DFT results

glassy InGaZnO4, O atom (bonded to 2 In, 1 Ga and 1 Zn; 3.01 Å from the defect) at an O vacancy holding two H (charge 0; as two H on metals; the missing O was bonded to 2 In, 1 Ga and 1 Zn; nearest metals Ga at 2.1 Å, In at 2.2 Å, Zn at 2.3 Å, In at 2.5 Å and Zn at 3.2 Å) by HSE06 on r²SCAN geometries (remark: such values missed their lab check; a learned potential made the glass; the sign means little, as η is near 1) → oxygen-17 quadrupolar coupling C_Q -1.77 MHz